DFT results

HSE06 (on a learned potential's structures, which DFT didn't relax again where its forces were small, with any size correction from that potential's own relaxations, and in HSE06's lattice) run on Li4(BH4)(NH2)3 in I213 finished: migration barrier for Li by vacancies in all three directions, by HSE06 = 0.40 eV
a search for hops corrected in HSE06 (with a learned potential, which alone relaxed some or all structures) run on SnTiMn2Li4O8 in P4122, ion: Li, by: vacancy, directions: 3 finished: migration barrier for Li by vacancies in all three directions, by HSE06 = 0.26 eV
a search for hops corrected in HSE06 (with a learned potential, which alone relaxed some or all structures) run on tetragonal MnLiO2, ion: Li, by: vacancy, directions: 3 finished: migration barrier for Li by vacancies in all three directions, by HSE06 = 0.24 eV
HSE06 (on a learned potential's structures, which DFT didn't relax again where its forces were small, with any size correction from that potential's own relaxations, and in HSE06's lattice) run on lithium nitride Li3N in P63/m, ion: Li, by: vacancy, directions: 3 finished: migration barrier for Li by vacancies in all three directions, by HSE06 = 0.33 eV
a search for hops corrected in HSE06 (with a learned potential, which alone relaxed some or all structures) run on antiperovskite Li3OCl finished: migration barrier for Li by vacancies in all three directions, by HSE06 = 0.33 eV